{"formula": "amorphous SiO2", "case": "one CO2 molecule", "xc": "transition-state theory on PBE0-D3(BJ) on r²SCAN+rVV10 geometries", "remark": "not checked against measurements; a learned potential made the glass; uncertain by an order of magnitude or more; a real film may be far more permeable", "decadic logarithm of the gas permeability coefficient in mol/(m s Pa), low-concentration limit, 200 °C, median of 5 model cells": -24.4, "decadic logarithm of the gas permeability coefficient in mol/(m s Pa), low-concentration limit, 400 °C, median of 5 model cells": -21.8, "decadic logarithm of the gas permeability coefficient in mol/(m s Pa), low-concentration limit, 900 °C, median of 5 model cells": -19.1}
{"formula": "amorphous SiCN:H with a hydrogen content of 21 at.% (simulation cell Si46N32C26H28)", "case": "one CO2 molecule, at one cell's bottleneck, centred 1.41 Å from the nearest atom of the undisturbed glass, closest contact C to H 1.91 Å", "xc": "transition-state theory on r²SCAN+rVV10", "remark": "not checked against measurements; the glass is a bond-switching model; for the intact gas, which may also react with the glass; the gas reacts beyond the saddle; uncertain by an order of magnitude or more; a real film may be far more permeable", "log₁₀ gas permeability in mol·m/(m²·s·Pa), that cell, dilute limit, 25 °C": -52.5, "log₁₀ gas permeability in mol·m/(m²·s·Pa), that cell, dilute limit, 200 °C": -39.1, "log₁₀ gas permeability in mol·m/(m²·s·Pa), that cell, dilute limit, 400 °C": -32.2}
{"formula": "porous organosilicate glass (SiCOH) with two methyl groups to three Si (modelled as Si27C18O45H54)", "case": "one NH3 molecule, at one cell's bottleneck, centred 1.95 Å from the nearest atom of the undisturbed glass, closest contact H to H 2.35 Å", "xc": "transition-state theory on r²SCAN+rVV10", "remark": "not checked against measurements; the glass is a bond-switching model; what the saddle joins is unconfirmed; one of the path's saddles is unconfirmed, so the barrier may be too low; a lower path may be missing; uncertain by an order of magnitude or more; a real film may be far more permeable", "log₁₀ gas permeability in mol·m/(m²·s·Pa), that cell, dilute limit, 25 °C": -11.8, "log₁₀ gas permeability in mol·m/(m²·s·Pa), that cell, dilute limit, 200 °C": -12.4, "log₁₀ gas permeability in mol·m/(m²·s·Pa), that cell, dilute limit, 400 °C": -12.6}
{"formula": "carbon-doped oxide (SiCOH) with one CH3 per Si (amorphous Si22C22O33H66 model)", "case": "one Ne atom, at one cell's bottleneck, centred 1.87 Å from the nearest atom of the undisturbed glass, closest contact Ne to H 2.29 Å", "xc": "transition-state theory on r²SCAN+rVV10", "remark": "not checked against measurements; the glass is a bond-switching model; the gas only turns or shifts at the saddle; uncertain by an order of magnitude or more; a real film may be far more permeable", "log₁₀ gas permeability in mol·m/(m²·s·Pa), that cell, dilute limit, 25 °C": -13.8, "log₁₀ gas permeability in mol·m/(m²·s·Pa), that cell, dilute limit, 200 °C": -13.6, "log₁₀ gas permeability in mol·m/(m²·s·Pa), that cell, dilute limit, 400 °C": -13.5}
{"formula": "amorphous SiBCN containing 8 atomic percent hydrogen (modeled as Si28B24N54C8H10)", "case": "one H2 molecule, at one cell's bottleneck, in a ring of 5 Si, 2 B and 7 N atoms, centred 1.68 Å from the nearest atom of the undisturbed glass, closest contact H to H 1.81 Å", "xc": "transition-state theory on r²SCAN+rVV10", "remark": "not checked against measurements; the glass is a bond-switching model; for the intact gas, which may also react with the glass; uncertain by an order of magnitude or more; a real film may be far more permeable", "log₁₀ gas permeability in mol·m/(m²·s·Pa), that cell, dilute limit, 25 °C": -20.7, "log₁₀ gas permeability in mol·m/(m²·s·Pa), that cell, dilute limit, 200 °C": -17.9, "log₁₀ gas permeability in mol·m/(m²·s·Pa), that cell, dilute limit, 400 °C": -16.5}
{"formula": "Si32P4O74 supercell representing PSG with Si/P = 8", "case": "one HCl molecule, at one cell's bottleneck, in a ring of 8 Si and 8 O atoms, centred 1.66 Å from the nearest atom of the undisturbed glass, closest contact H to O 1.91 Å", "xc": "transition-state theory on r²SCAN+rVV10", "remark": "not checked against measurements; the glass is a bond-switching model; for the intact gas, which may also react with the glass; uncertain by an order of magnitude or more; a real film may be far more permeable", "log₁₀ gas permeability in mol·m/(m²·s·Pa), that cell, dilute limit, 200 °C": -30.4, "log₁₀ gas permeability in mol·m/(m²·s·Pa), that cell, dilute limit, 400 °C": -25.9, "log₁₀ gas permeability in mol·m/(m²·s·Pa), that cell, dilute limit, 900 °C": -21.2}
{"formula": "organosilicate glass (SiCOH) with one methyl group to three Si (modelled as Si30C10O55H30)", "case": "one triplet O2 molecule", "xc": "transition-state theory on r²SCAN on r²SCAN+rVV10 geometries", "remark": "not checked against measurements; the glass is a bond-switching model; the search can miss sites where the gas takes an electron or reacts; uncertain by an order of magnitude or more; a real film may be far more permeable; in some cells what the saddle joins is unconfirmed, or the top is approximate, as no saddle converged", "decadic logarithm of the gas permeability coefficient in mol/(m s Pa), low-concentration limit, 25 °C, median of 5 model cells": -23.3, "decadic logarithm of the gas permeability coefficient in mol/(m s Pa), low-concentration limit, 200 °C, median of 5 model cells": -20.0, "decadic logarithm of the gas permeability coefficient in mol/(m s Pa), low-concentration limit, 400 °C, median of 5 model cells": -18.3}
{"formula": "amorphous silicon oxyfluoride (SiOF) whose F atomic fraction is 7% (represented by Si36F8O68)", "case": "one N2 molecule", "xc": "transition-state theory on PBE0-D3(BJ) on r²SCAN+rVV10 geometries", "remark": "not checked against measurements; the glass is a bond-switching model; uncertain by an order of magnitude or more; a real film may be far more permeable", "decadic logarithm of the gas permeability coefficient in mol/(m s Pa), low-concentration limit, 25 °C, median of 5 model cells": -26.2, "decadic logarithm of the gas permeability coefficient in mol/(m s Pa), low-concentration limit, 200 °C, median of 5 model cells": -22.0, "decadic logarithm of the gas permeability coefficient in mol/(m s Pa), low-concentration limit, 400 °C, median of 5 model cells": -19.7, "decadic logarithm of the gas permeability coefficient in mol/(m s Pa), low-concentration limit, 900 °C, median of 5 model cells": -17.4}
{"formula": "OSG network (SiCOH) of composition Si32C16O48H32 whose bridging units are 25% CH2", "case": "one N2 molecule, at one cell's bottleneck, in a ring of 9 Si, 3 C and 6 O atoms, centred 0.67 Å from the nearest atom of the undisturbed glass, closest contact N to H 2.25 Å", "xc": "transition-state theory on r²SCAN+rVV10", "remark": "not checked against measurements; the glass is a bond-switching model; uncertain by an order of magnitude or more; a real film may be far more permeable", "log₁₀ gas permeability in mol·m/(m²·s·Pa), that cell, dilute limit, 25 °C": -33.9, "log₁₀ gas permeability in mol·m/(m²·s·Pa), that cell, dilute limit, 200 °C": -26.9, "log₁₀ gas permeability in mol·m/(m²·s·Pa), that cell, dilute limit, 400 °C": -23.3}
{"formula": "amorphous Si40C44H60 (SiC:H, [H] = 42 at.%)", "case": "one CO2 molecule, at one cell's bottleneck, centred 1.45 Å from the nearest atom of the undisturbed glass, closest contact O to H 2.07 Å", "xc": "transition-state theory on r²SCAN+rVV10", "remark": "not checked against measurements; the glass is a bond-switching model; for the intact gas, which may also react with the glass; the barrier is only a lower bound for its path; uncertain by an order of magnitude or more; a real film may be far more permeable", "log₁₀ gas permeability in mol·m/(m²·s·Pa), that cell, dilute limit, 25 °C": -46.0, "log₁₀ gas permeability in mol·m/(m²·s·Pa), that cell, dilute limit, 200 °C": -34.9, "log₁₀ gas permeability in mol·m/(m²·s·Pa), that cell, dilute limit, 400 °C": -29.2}
{"formula": "hydrogen-free a-SiOC containing 9 at.% carbon (Si42C10O64 cell)", "case": "one CO2 molecule", "xc": "transition-state theory on r²SCAN+rVV10", "remark": "not checked against measurements; the glass is a bond-switching model; may hold only below about 10^3 Pa; for the intact gas, which may also react with the glass; uncertain by an order of magnitude or more; a real film may be far more permeable; in some cells one of the path's saddles is unconfirmed, so the barrier may be too low", "decadic logarithm of the gas permeability coefficient in mol/(m s Pa), low-concentration limit, 25 °C, median of 5 model cells": -22.3}
{"formula": "non-crystalline HfO2", "case": "one N2 molecule", "xc": "transition-state theory on r²SCAN on r²SCAN+rVV10 geometries", "remark": "not checked against measurements; a learned potential made the glass; for the intact gas, which may also react with the glass; uncertain by an order of magnitude or more; a real film may be far more permeable; in some cells the gas reacts beyond the saddle, or a lower path may be missing, or the gas is partly an ion, which semilocal DFT favours, or the gas only turns or shifts at the saddle", "decadic logarithm of the gas permeability coefficient in mol/(m s Pa), low-concentration limit, 25 °C, median of 5 model cells": -103.7, "decadic logarithm of the gas permeability coefficient in mol/(m s Pa), low-concentration limit, 200 °C, median of 5 model cells": -71.0, "decadic logarithm of the gas permeability coefficient in mol/(m s Pa), low-concentration limit, 400 °C, median of 5 model cells": -54.5}
{"formula": "borophosphosilicate glass with three B and two P to 14 Si (modelled as Si28B6P4O75)", "case": "one NH3 molecule", "xc": "transition-state theory on PBE0-D3(BJ) on r²SCAN+rVV10 geometries", "remark": "not checked against measurements; the glass is a bond-switching model; uncertain by an order of magnitude or more; a real film may be far more permeable; in some cells a lower path may be missing, or the barrier is only a lower bound for its path", "decadic logarithm of the gas permeability coefficient in mol/(m s Pa), low-concentration limit, 200 °C, median of 5 model cells": -21.2, "decadic logarithm of the gas permeability coefficient in mol/(m s Pa), low-concentration limit, 400 °C, median of 5 model cells": -19.4, "decadic logarithm of the gas permeability coefficient in mol/(m s Pa), low-concentration limit, 900 °C, median of 5 model cells": -17.4}
{"formula": "non-crystalline SiOₓ of composition x = 1.75 (Si40O70 cell)", "case": "one H2 molecule, at one cell's bottleneck, in a ring of 7 Si and 5 O atoms, centred 1.91 Å from the nearest atom of the undisturbed glass, closest contact H to O 2.19 Å", "xc": "transition-state theory on r²SCAN+rVV10", "remark": "not checked against measurements; the glass is a bond-switching model; uncertain by an order of magnitude or more; a real film may be far more permeable", "log₁₀ gas permeability in mol·m/(m²·s·Pa), that cell, dilute limit, 25 °C": -23.9, "log₁₀ gas permeability in mol·m/(m²·s·Pa), that cell, dilute limit, 200 °C": -19.9, "log₁₀ gas permeability in mol·m/(m²·s·Pa), that cell, dilute limit, 400 °C": -17.9, "log₁₀ gas permeability in mol·m/(m²·s·Pa), that cell, dilute limit, 900 °C": -15.7}
{"formula": "hydrogenated amorphous silicon carbonitride (SiCN:H) with 39% H (modelled as Si36N22C28H54)", "case": "one NH3 molecule, at one cell's bottleneck, centred 1.84 Å from the nearest atom of the undisturbed glass, closest contact H to H 1.97 Å", "xc": "transition-state theory on r²SCAN+rVV10", "remark": "not checked against measurements; the glass is a bond-switching model; uncertain by an order of magnitude or more; a real film may be far more permeable", "log₁₀ gas permeability in mol·m/(m²·s·Pa), that cell, dilute limit, 200 °C": -14.9, "log₁₀ gas permeability in mol·m/(m²·s·Pa), that cell, dilute limit, 400 °C": -14.6}
{"formula": "amorphous SiOCN containing 11 atomic percent hydrogen (modeled as Si40O40N18C10H14)", "case": "one HF molecule, at one cell's bottleneck, centred 2.74 Å from the nearest atom of the undisturbed glass, closest contact H to O 2.33 Å", "xc": "transition-state theory on r²SCAN+rVV10", "remark": "not checked against measurements; the glass is a bond-switching model; may hold only below about 10^0 Pa; for the intact gas, which may also react with the glass; uncertain by an order of magnitude or more; a real film may be far more permeable", "log₁₀ gas permeability in mol·m/(m²·s·Pa), that cell, dilute limit, 25 °C": -8.7}